compound & space group & case & theory & volumetric change [%] \\
\hline
Cr2MoO9 & P4/mmm & at 5 GPa & DFT (PBEsol) & -2.212 \\
2H-aluminum phosphide & - & at p = 3 GPa & DFT (PBEsol) & -3.179 \\
GaAl2BAs4 & Cm & at 3 GPa & DFT (PBE) & -6.098 \\
MoTe$_4$W & #187 & at p = 4 GPa & rev-vdW-DF2 & -7.602 \\
ZnSnO3 & R32 & at 10 GPa & DFT (PBEsol) & -5.104 \\
Al$_2$Mo & #141 & at p = 6 GPa & DFT (PBE) & -3.762 \\
MgCdC12 & P6/mmm & at 10 GPa & DFT (PBEsol) & -15.91 \\
AuGaSTe & #160 & at p = 0.5 GPa & PBE+D3(BJ) & -0.899 \\